Simulation summary

We ran r²SCAN on tetragonal barium strontium indium oxide (Ba2SrIn2O6) (I4/mmm) and found that its gap slope with pressure is 17.8 meV/GPa, its calculated gap slope with log volume is -1.84 eV, its calculated least direct gap slope with log volume is -2.60 eV and its hydrostatic bulk modulus is 103 GPa.
When triclinic WCsH2F8 (P-1) is calculated with r2SCAN+U, the electrons per atom (filled shells, F 2p) is 5.6 and the band centre from the valence band top (filled shells, F 2p) is -5.08 eV.